DFT results

Calculations on Cd on Si's site in beta-Si3N4 (space group P63/m) (charge 0, spin 1, about Cs symmetry, nucleus: N with 2 Si at 1.64 to 1.66 Å and 1 Cd at 2.03 Å, 3.41 Å from the atom with the most spin, mean of 2 alike) with r²SCAN on HSE06 geometries yield a C_Q(¹⁴N) of -1.49 MHz and an integrated spin magnetization in the atom's Voronoi volume of 0.070 electrons. With HSE06 on r²SCAN+rVV10 geometries, we obtain for Sb-doped 2H-MoSe₂ (P63/mmc, 6.25% of Se sites substituted, 2.0×10²¹ cm⁻³) (bulk layered crystal, periodic array of neutral dopants, at the undoped r2SCAN+rVV10 lattice, no spin-orbit coupling) (remark: not checked against measurements) an E_V(doped) − E_V(undoped) with the host cores aligned of 0.181 eV, a VBM spectral weight of 94 %, a fraction of the valence band edge state on antimony of 7.1 %, a host-core-aligned shift of the conduction band minimum (CBM) with doping of 0.029 eV, a spectral weight retained by the conduction band edge of 96 % and a Sb character of the CBM of 2.8 %. With HSE06 ΔSCF on r²SCAN+rVV10 geometries, we obtain for an N atom (in C6H18N3Sn; bonded to 2 C and Sn) of the adsorbed product of the step O-H* + Sn(NMe2)4 → O-Sn(NMe2)3* + HNMe2 on bixbyite (Ia-3) In₂O₃ with a hydroxylated (111) face carrying bridging OH at an areal density of 3.4 nm⁻² (coverage 0.56 per nm²) (remark: not checked against measurements; the product may have lower forms) a ΔBE(N 1s) relative to N bound to 2 C and Sn in TDMASn vapor of -0.49 eV. Calculations on an O atom (bonded to 1 In and 3 Zn; 3.05 Å from the defect) at an O vacancy holding two H (charge 0; as two H on metals; the missing O was bonded to 4 Zn; nearest metals Zn at 1.8 Å, Zn at 2.1 Å, Zn at 2.4 Å, Zn at 2.8 Å and Ga at 3.4 Å) in amorphous In-Ga-Zn-O (In:Ga:Zn = 1:3:6) with LAK on r²SCAN geometries (remark: such values missed their lab check; a learned potential made the glass) yield a C_Q (e²qQ/h) of ¹⁷O of -1.55 MHz. Calculations on the reaction O-Co(C5H5)* + H2 → O-CoH* + CpH (co-reactant's ligand exchange; following O-H* + CoCp2 → O-Co(C5H5)* + CpH; the grafted Co is bonded to one O and one OH of the surface) on α-cristobalite SiO2(101) with 4.9 single silanols per nm² (1.63 nm² cell) with ωB97M-V//r²SCAN+rVV10 (remark: not checked against measurements; its electronic state is in doubt; the reference surface isn't in its lowest form) yield a pre-reaction adsorption energy, negative when bound of -0.11 eV, a reaction energy from separated reactants to separated products of 0.92 eV and a reaction energy ΔE, separated reactants → adsorbed products (before desorption) of 0.50 eV. Calculations on a Si atom (in ClH2Si; bonded to 2 H and Cl, and to F of the surface) of reacted SiH2Cl2 (split into ClFH2Si (with F from the slab, with no bond to the surface) and Cl (on Zn)) on fluorinated wurtzite ZnO(101̄0) (F coverage 11.9 nm⁻²) (coverage 0.75 per nm²) with PBEsol ΔSCF on r²SCAN+rVV10 geometries (remark: not checked against measurements; the surface is metastable, as it has a lower form; other products may be lower) yield a binding-energy shift ΔE_B of the Si 2p3/2 level from that of Si bound to 2 H and 2 Cl in gaseous SiH₂Cl₂ of -0.08 eV. Calculations on an H atom (neighbours Ga at 1.57 Å (which has 3 O), In at 2.37 Å (6 O); nearest O at 2.61 and 2.71 Å) at interstitial H (charge -1; as H on metal; nearest metals Ga at 1.6 Å, In at 2.4 Å, In at 3.1 Å, In at 3.3 Å and Ga at 3.6 Å) in amorphous In-Ga-O with In:Ga = 3:1 with r²SCAN (remark: such values missed their lab check, which had only other elements; a learned potential made the glass; usually not the lowest form at this charge; includes a lasting rearrangement of the glass) yield a ²H QCC (C_Q) of 0.072 MHz and an electric field gradient asymmetry parameter of 0.12. Calculations on Ni(EtCp)2 adsorbed on Ni/Si-terminated NiSi(111) precovered with 3.9 CH3 per nm² (1.54 nm² cell) with rev-vdW-DF2 yield a net Bader charge of the adsorbate of -1.02 e, an adsorption-induced work function change of -0.16 eV and a highest-frequency harmonic mode of the adsorbate of 3153 cm-1.